Q: What does HSE06 hybrid DFT give for the point defect Irᵢ in 4H-silicon carbide [P6₃mc] (4H polytype, charge 0, spin 1/2, about C1 symmetry, nucleus: Si with 3 C at 1.81 to 2.03 Å and 1 Ir at 2.14 Å, 2.87 Å from the atom with the most spin) (remark: the isotropic part lacks core polarization)?
A: The ²⁹Si isotropic hyperfine coupling constant is -68.5 MHz and the anisotropic part b of the silicon-29 hyperfine interaction (where A∥ = a + 2b) is -4.05 MHz.